[DFT-r2SCAN] m-hafnia, carbon–tin defect pair (C(O)–Sn(Hf)), charge +4, at a 3-fold site of O, C1 symmetry: mean separation of the defect's carbon atom from 3 neighbouring oxygen atoms = 1.288 Å, total spin moment m_spin = 0 μB
[PBEsol at r²SCAN's lattice] α-Al2O3 [R-3c], C on Al's site next to Y on Al's site, charge +1, C1 symmetry: mean separation of the defect's carbon atom from 3 neighbouring oxygen atoms = 1.299 Å